| formula | symmetry | system | method | result |
|---|---|---|---|---|
| O6SSe2Yb6 | P-31m | - | DFT-HSE06 | median energy of the optical transitions 8.675 eV; energy of mixing from Yb2O2Se and Yb2O2S in the P-3m1 structure 4.898 meV/atom |
| Al3Ir2La(110) | Cmcm | t_film = 18.5 Å | DFT-r2SCAN | mean distance to the nearest neighbour 2.580 Å; distance between the film's outermost nuclei 18.29 Å; shortest distance between two atoms 2.435 Å |